DFT results

r²SCAN run on MgZnO2 (Pmc2₁) with 3.12% Sb on the Zn site, 6.6×10²⁰ Sb atoms/cm³, long-range-ordered alloy, q = 0 dopant with periodic images, r2SCAN lattice of the undoped host, site point group m, no SOC (remark: the same calculation in HSE06 missed its lab check; another form is close in energy, and other methods may prefer it) finished: Drude optical mass parallel to a for the undoped host bands rigidly filled with the same number of conduction electrons = 0.429 m₀, rigid-band optical effective mass of the undoped host along the b axis at the same electron density = 0.448 m₀, optical effective mass along the c axis (undoped host, rigid bands, same electron concentration) = 0.439 m₀